Calculations on ordered Sn₀.₅Ge₀.₂₅Si₀.₂₅ [C2/m, No. 12] with MACE-MPA-0 (machine-learned potential) yield an atomic volume of 27.7 Å³ per atom.
Calculations on MgRhZn [Amm2] (+3% biaxial strain in the (100) plane) with PET-OMAD-S (machine-learned potential) yield an E_strain of 16.79 meV atom⁻¹ and an average in-plane stress (σxx + σyy)/2 (tensile > 0) of 5.813 GPa.
With HLE16, we obtain for CaZn3O4 [R-3m] (remark: doubtful) a mh* (harmonic average over directions) of 1.352 m0.
Calculations on InScO₃ [Imma, No. 74] with MACE-MPA-0 (machine-learned potential) (remark: without LO-TO splitting) yield an ω_max(Γ) of 635 cm^-1.
Calculations on K₂Pb₂S₃ [C2/m, No. 12] with r²SCAN+rVV10 yield an atomic volume of 30.7 Å³ per atom.
Calculations on InCdGaF₆ [P312, No. 149] (+3.6% (0001) biaxial strain) with PBEsol yield an E_strain of 12.16 meV atom⁻¹ and an average in-plane stress (σxx + σyy)/2 (tensile > 0) of 3.277 GPa.
Calculations on Ta₂W₂Mo [I4mm, No. 107] with HSE06 yield a theoretical band gap of 0.00 eV.
With HLE16, we obtain for MgGeO₃ [P2₁/m, No. 11] a mh* (harmonic average over directions) of 4.661 m0.
Calculations on scheelite-type ScVO₄ [I4₁/a, No. 88] (-0.75% (001) biaxial strain) with r²SCAN+D3(BJ) yield an E_strain of 1.362 meV atom⁻¹ and an average in-plane stress (σxx + σyy)/2 (tensile > 0) of -2.847 GPa.
Calculations on MgV₂O₆ [C2/m, No. 12] with r²SCAN yield a lowest q = 0 optical phonon frequency ν_opt (minus sign if imaginary) of 108.8 cm^-1.
With HSE06, we obtain for Pb2CaMoO6 [C2/m] (on the lattice of Ba2CaMoO6) a lowest q = 0 optical phonon frequency ν_opt (minus sign if imaginary) of -74.59 cm^-1.
With r²SCAN+D3(BJ)-ATM, we obtain for Ca₂VO₄ [Fd3̄m, No. 227] a formation energy from the elements of -2.96 eV per atom.